Computed values

Cr1 La1 O8 P2 in #147, neutral Cr-on-P antisite, 36-atom host supercell by DFT-PBEsol -> theoretical energy gap between occupied and unoccupied states 0.000 eV
S3 Se5 Sn2 Zr2 in #156, As at the Se position (site 2 of 5), 1 out of 20 by optB86b-vdW (remark: doubtful: it includes the strain energy of another functional's geometry) -> substitution energy E_sub 1.91 eV
Co2 Fe1 Ni4 Pd1 in #115, Ge at the Ni position (next to 4 Co, 4 Ni and 4 Pd), 1 out of 16 by DFT-PBEsol -> density of electronic states g(E) within roughly 0.4 eV on either side of the Fermi level 1.092 states/eV per atom, spin polarization P close to the Fermi level -53.85 %, total spin moment per cell 33.17 Bohr magnetons, largest local magnetic moment (spin contribution) 2.663 Bohr magnetons
Ag2 Bi1 In4 Sb1 Te4 in #21 by DFT-PBEsol -> ΔHf -0.14 eV/atom
Cl6 Hf1 Li2 in #148, two-dimensional (2D) nanosheet, thickness 1 layer by rVV10 -> ionization energy 8.22 eV
CoPd2 in I4/mmm by DFT-PBEsol -> density of electronic states g(E) within roughly 0.4 eV on either side of the Fermi level 1.064 states/eV per atom, spin polarization P close to the Fermi level -63.31 %, largest local magnetic moment (spin contribution) 2.049 Bohr magnetons
Mo1 Te2 in #187, two-dimensional (2D) nanosheet, number of layers: 2 by HISS+SOC -> theoretical energy gap 1.21 eV; vs measured: Mo1 Te2 (phase not stated): optical gap 1.1 eV (monolayer, A-exciton energy)
Cs1 S2 Se1 Ti1 in #2, (100) face, 16.1 Å thin film by hybrid DFT (HSE06) -> surface formation energy 0.24 J/m2
As6 Mg4 Rh7 in #229 by PBEsol+DMFT -> maximum long-time d-shell magnetic moment in the paramagnetic phase 0.072 Bohr magnetons, instantaneous d-shell moment (maximum over sites) 1.168 Bohr magnetons
Cd1 Hf1 O3 in #148 by hybrid DFT (HSE06) -> theoretical energy gap 4.58 eV
Au1 In1 La1 Pd1 in #160 by DFT-PBEsol -> ΔHf -0.71 eV/atom
Nb3 Ti13 in #38, Ta at the Ti position (site 1 of 7), 1 out of 26 by BEEF-vdW (remark: doubtful: it includes the strain energy of another functional's geometry) -> substitution energy E_sub 0.09 eV
Al3 Pt2 in #164, Fe at the Al position (6-fold site), 1 out of 18 by PET-OMat-S (machine-learned potential) -> substitution energy E_sub 1.93 eV
Co1 O4 Pt1 in #109, Al at the Co position, 1 out of 4 by hybrid DFT (HSE06) -> density of electronic states g(E) within roughly 0.4 eV on either side of the Fermi level 0.116 states/eV per atom, spin polarization P close to the Fermi level -93.54 %, total spin moment per cell 4 Bohr magnetons, largest local magnetic moment (spin contribution) 0.357 Bohr magnetons
Al1 Cu5 Zn2 in #139, (100) face, 5.6 Å thin film by hybrid DFT (HSE06) (remark: doubtful) -> density of electronic states g(E) within roughly 0.2 eV on either side of the Fermi level 0.234 states/eV per atom
Al2BPAs2 in P3m1 by vdW-DF (remark: doubtful: it includes the strain energy of another functional's geometry) -> ΔHf -0.20 eV/atom
As1 Co1 Pd5 in #123, neutral Pd-site vacancy (11-fold site), 28-atom host supercell by DFT-PBEsol -> average nearest-neighbor outward relaxation at the defect site -0.039 angstrom, largest displacement of a host atom 0.145 angstrom
Mg1 Se3 Y2, (001)-cut slab, about 9 Å thick, orientation given in the ordered crystal's axes, with lutetium in place of the outermost yttrium by DFT-PBEsol -> theoretical energy gap 0.00 eV
Ga1 In2 P3 in #8 by r²SCAN+rVV10 (remark: doubtful: it includes the strain energy of another functional's geometry) -> ΔHf -0.37 eV/atom
Fe2 Hf3 In1 in #123, (110) face, 12.9 Å thin film by DFT (r2SCAN) -> electron work function 4.32 eV
Al4 Ga1 N5 in #8, neutral interstitial F, 50-atom host supercell by DFT (r2SCAN) (remark: doubtful) -> total spin moment per cell 0.296 Bohr magnetons, largest local magnetic moment (spin contribution) 0.041 Bohr magnetons
TiRhGe in P63/mmc by PET-OMAD-S (machine-learned potential) (remark: without LO-TO splitting) -> highest-frequency Γ mode without LO–TO splitting 295 cm⁻¹
spinel GeCu2O4 in I41/amd, Nb substituting for Cu, 1 in 8 by r²SCAN0 (remark: doubtful) -> theoretical widest DOS gap near the Fermi level EF 2.162 eV
orthorhombic CaZrO3, Hf at the Ca position, 1 out of 8 by hybrid DFT (HSE06) -> theoretical widest DOS gap near the Fermi level EF 5.686 eV, theoretical energy gap between occupied and unoccupied states 0.000 eV
H4 N2 Sr1 in #141, (001) face, 5.5 Å thin film by DFT (r2SCAN) -> EA 1.29 eV
beta-Al2TiO5 in Cmcm, Cr substituting for Al, 25% Cr by hybrid DFT (HSE06) -> unit-cell parameter a 3.669 angstrom, unit-cell parameter b 9.364 angstrom, lattice parameter c 9.596 angstrom, average bond length at the dopant site (6 nearest neighbors) 1.962 angstrom, change in average atomic volume 2.015 %
In1 Ir2 Sc4 in #166, neutral Sc-site vacancy (10-fold site), relative to the pure elements, supercell of 49 atoms by DFT (r2SCAN) -> ΔEf 2.17 eV
Br2 Nb1 O1 in #2, two-dimensional (2D) nanosheet, number of layers: 2 by HSE12s -> theoretical min. direct gap 2.017 eV
Co6 Cu1 Ni3 in #38, (010) face, 12.3 Å thin film by DFT-PBEsol -> net spin moment 1.22 μB per atom
Cu5 Pt6 Sb1 in #71, (001) face, 17.8 Å thin film by hybrid DFT (HSE06) -> electron work function 5.04 eV
Ba1 Pt1 Zn1 in #187, (11-20) face, 17.5 Å thin film by HISS -> electron work function 2.74 eV
Au2 Ga1 Sn2 in #36, (010) face, 19.4 Å thin film by DFT (r2SCAN) -> surface formation energy 0.64 J/m2